Calculated properties

formula, space group, theory, result
trigonal Y2NBrF, P-3m1, "r2SCAN+D4, from the optical spectrum", free-carrier plasma frequency ω_p 3.53 eV
orthorhombic BeIrB3 (010), Pmn21, DFT-PBEsol, γ_surf 2.32 J/m^2